DFT results

MgHf5N6 (space group C2/m), dilute Ru solute / r2SCAN meta-GGA / enthalpy of solution of Ru substituting for N 5.02 eV / E_sol(Ru_N) at the solubility limit 6.02 eV / Ru_N defect relaxation volume ΔV_rel 15.4 Å^3